1. BaCa3Sr4Cd8 (R3m): PBEsol (remark: doubtful: the cell and its end members may not have kept one structure) energy of mixing from BaSrCd2 and CaSrCd2 in the R3m structure -1.642 meV/atom